DFT results

rock salt TiC, Mo in dilute solid solution by r²SCAN (remark: it replaces Ti) → solution energy referenced to the solute chemical potential at saturation 0.00 eV, solute relaxation volume -0.3 Å³ per solute atom
B13C2 (R-3m), dilute Nb solute by r²SCAN (remark: it replaces C) → solution energy referenced to the solute chemical potential at saturation 0.28 eV, solute relaxation volume 4.5 Å³ per solute atom
pyrochlore Y₂Ir₂O₇, Al in dilute solid solution by r²SCAN (remark: it replaces Ir) → solution energy referenced to the solute chemical potential at saturation 0.51 eV, solute relaxation volume -4.6 Å³ per solute atom
CrNiP (Pnma), Al in dilute solid solution by r²SCAN (remark: it replaces P) → solution energy referenced to the solute chemical potential at saturation 1.15 eV, solute relaxation volume 2.3 Å³ per solute atom
chi-WCo₃, Sb in dilute solid solution by r²SCAN (remark: it replaces W) → solution energy referenced to the solute chemical potential at saturation 1.20 eV, solute relaxation volume 3.9 Å³ per solute atom
Sc₂Rh₅ZnB₂ (P4/mbm), Hf in dilute solid solution by r²SCAN (remark: it replaces Sc) → solution energy referenced to the solute chemical potential at saturation -0.06 eV, solute relaxation volume 0.7 Å³ per solute atom
YSi2 (P6/mmm), dilute P solute by r²SCAN (remark: it replaces Si) → solution energy referenced to the solute chemical potential at saturation 1.46 eV, solute relaxation volume 4.4 Å³ per solute atom, strongest solute–vacancy binding energy among neighboring sites 0.17 eV
orthorhombic Ag₃Sn, Ga in dilute solid solution by r²SCAN (remark: it replaces Sn) → solution energy referenced to the solute chemical potential at saturation 0.12 eV, solute relaxation volume -7.3 Å³ per solute atom
Ir₃Se₈ (R3̄), Cu in dilute solid solution by r²SCAN (remark: it replaces Ir) → solution energy referenced to the solute chemical potential at saturation -0.30 eV, solute relaxation volume 0.9 Å³ per solute atom
CrNiSi (Pnma), dilute B solute on Si's site by r²SCAN → solution energy referenced to the solute chemical potential at saturation 0.92 eV, solute relaxation volume -8.5 Å³ per solute atom
β-Ta₂N, dilute Hf(Ta) center by r²SCAN → solution energy referenced to the solute chemical potential at saturation 0.06 eV, solute relaxation volume 2.3 Å³ per solute atom
Ti₄GeSi₃ (P2₁/m), Ga in dilute solid solution by r²SCAN (remark: it replaces Si) → solution energy referenced to the solute chemical potential at saturation 0.17 eV, solute relaxation volume 2.8 Å³ per solute atom